Compound, Space group, System, Functional, Remark, Result
"loss of one H atom from adsorbed CH₂NC to the Ir(111) surface, leaving CHNC* and H*", -, -, harmonic transition-state theory on rev-vdW-DF2, this method missed its lab check on barriers, "log10 of the forward rate constant in s⁻¹ (200 °C) 3.7; log10 of the forward rate constant in s⁻¹ (300 °C) 5.1; log10 of the forward rate constant in s⁻¹ (400 °C) 6.1; log10 of the backward rate constant in s⁻¹ (300 °C, per site at unit coverages) 6.5"
gas-phase reaction GaCl3(C2H4) → GaCl3 + C2H4, -, -, a collision-limit estimate on CCSD(T)//PBE0-D3(BJ), not checked against measurements, log10 of an upper bound on the high-pressure rate constant in s⁻¹ (200 °C) 12.3; log10 of an upper bound on the high-pressure rate constant in s⁻¹ (300 °C) 13.1
bare copper(111), -, "reaction HfCp(NMe2)3 → Hf(C5H5)(NMe2)2* + NMe2* (HfCp(NMe2)3 = (cyclopentadienyl)tris(dimethylamido)hafnium) at a full inhibitor layer of iodoethane (bound by EtI → C2H5* + I*; 2.7 per nm²), cell footprint 1.48 nm²", optB88-vdW//r2SCAN+rVV10, "not checked against measurements; a structure isn't fully relaxed; from a constrained structure, not a true saddle; the inhibitors move aside, over an unknown barrier", "transition-state energy (relative to the separated reactants) 1.07 eV; activation barrier (from the adsorbed state) 2.02 eV; shift of the transition-state energy by the inhibitor (inhibited less uninhibited surface, each at its best site) 1.46 eV"
TiSi, Pnma, "F migration by the interstitial mechanism, at the highest saddle for diffusion in three dimensions, F next to 1 Si and 2 Ti", DFT (r2SCAN), -, shortest F-Si distance 1.73 Å; shortest F-Ti distance 2.02 Å; distance of F from the nearest ideal Si site 1.37 Å; length of F's hop 1.67 Å
one Cu-for-Si substitution 1.4 Å deep in NiSi₂(111) with Si termination, -, -, RPBE on rescaled rev-vdW-DF2 geometries, the same calculation in rev-vdW-DF2 missed its lab check on pure metals, "substitution energy (Cu taken from solid Cu, Si returned to solid Si) 0.23 eV; segregation energy (from the like site 4.6 Å deep, negative if this site is favored) 0.43 eV"
surface dissociation step CC(O)CCO(ad) → 2 CCO(ad) on molybdenum(321), -, -, optB88-vdW//rev-vdW-DF2, the same calculation in rev-vdW-DF2 missed its lab check, activation barrier from the adsorbed reactant 1.05 eV
amorphous InGaZnO₄ with a surface OH concentration of 6.9 per nm², -, "reaction O-H* + O-Hf(NEtMe)3* → (O)2Hf(NEtMe)2* + HNEtMe (later ligand exchange; following O-H* + Hf(NEtMe)4 → O-Hf(NEtMe)3* + HNEtMe; the grafted Hf is bonded to two O of the surface), cell cross-section 1.16 nm² parallel to the surface", r2SCAN+rVV10, this method missed its lab check on barriers; a higher saddle may lie on the way; may be largely strain; one patch of a glass that a learned potential made; other bonds change too, "overall barrier (largest rise from any state to a later one, desorption included) 2.41 eV"
gas-phase ion-pair formation e⁻ + PH2(SiMe3) → PH(SiMe3)⁺ (rearranged) + H⁻ + e⁻, -, -, CCSD(T)//ωB97X-D3(BJ), not checked against measurements, thermochemical threshold energy at 0 K 10.00 eV